DFT results

Q: What does DFT (r2SCAN) give for the (130) face of orthorhombic La6TiRu2N9 (Immm)?
A: The work function is 3.1 eV.

Task: estimate the HSE06 with spin-orbit coupling result for Ba2Sn (P63/mmc).
Answer: band gap by HSE06 with spin-orbit coupling 0.00 eV, inversion energy by HSE06 (negative if inverted) -0.90 eV and topological band gap by HSE06 0.00 eV